Computed values

## wurtzite gallium arsenide [P6₃mc], -1.5% biaxial strain in the (11-20) plane
PET-OMAD-S+D3(BJ) (machine-learned potential) results
elastic strain energy: 4.147 meV per atom
direction-averaged in-plane stress σ_ip (positive for tension): -2.055 GPa

## Ag2Ga2S3Te [C2], +1.5% biaxial strain in the (010) plane, other dimensions held
OFR2 results
elastic strain energy: 3.212 meV per atom
direction-averaged in-plane stress σ_ip (positive for tension): 1.814 GPa

## Mg₃Hf₂TiIr₃Ga₃ [Imm2], +2.4% biaxial strain in the (001) plane
GGA-PBEsol results
elastic strain energy: 5.791 meV per atom
direction-averaged in-plane stress σ_ip (positive for tension): 2.582 GPa

## Mo₂S₂SeTe [Cm], +2% biaxial strain in the (100) plane
r2SCAN+D3(BJ) results
elastic strain energy: 11.06 meV per atom
direction-averaged in-plane stress σ_ip (positive for tension): 4.273 GPa

## NiIn₂ [Fm3̄m], +2% biaxial strain in the (001) plane
SevenNet-l3i5 (machine-learned potential) results
elastic strain energy: 5.525 meV per atom
direction-averaged in-plane stress σ_ip (positive for tension): 2.143 GPa

## 1T-HfS2 [P-3m1], +3% shear strain between [1-100] and [11-20]
r2SCAN+D3(BJ) results
elastic strain energy: 3.905 meV per atom
shear stress τ: 1.866 GPa

## Be₂Zn₃CdSe₂Te₄ [C2], +1% uniaxial strain along [100]
GGA-PBEsol results
elastic strain energy: 0.383 meV per atom
σ (uniaxial, tension positive): 0.498 GPa

## TaMn4Ru [F-43m], +2% biaxial strain in the (111) plane, other dimensions held
MACE-MPA-0 (machine-learned potential) results
elastic strain energy: 10.79 meV per atom
direction-averaged in-plane stress σ_ip (positive for tension): 7.294 GPa

## InGaAl2Sb2As2 [Cm], +3.6% uniaxial strain along [010], other dimensions held
r²SCAN results
elastic strain energy: 11.27 meV per atom
σ (uniaxial, tension positive): 3.557 GPa

## CdHg₃O₄ [Pm], +1% biaxial strain in the (010) plane
BEEF-vdW results
elastic strain energy: 0.965 meV per atom
direction-averaged in-plane stress σ_ip (positive for tension): 0.961 GPa

## Na₂PtSe₂ [Cmc2₁], +1.2% uniaxial strain along [010]
DFT-LDA results
elastic strain energy: 0.416 meV per atom
σ (uniaxial, tension positive): 0.506 GPa

## CsRb₅Au₂Br₄ [C2/m], -0.5% biaxial strain in the (001) plane
BEEF-vdW results
elastic strain energy: 0.141 meV per atom
direction-averaged in-plane stress σ_ip (positive for tension): -0.074 GPa